## a-InGaZnO$_4$ (low density, 4.75 g/cc), Zn atom (bonded to 4 O; 2.47 Å from the defect) at interstitial H (charge -1; as a hydroxyl; nearest metals Zn at 2.5 Å, In at 2.8 Å, Ga at 2.9 Å, In at 2.9 Å and Ga at 3.5 Å)
HSE06 on r2SCAN geometries results
remark: such values missed their lab check; a learned potential made the glass; it may ionize in a larger cell; metals trap two of the electrons, and in HSE06 such forms are almost never as stable as charge +1; includes a lasting rearrangement of the glass
C_Q (e²qQ/h) of ⁶⁷Zn: -13.2 MHz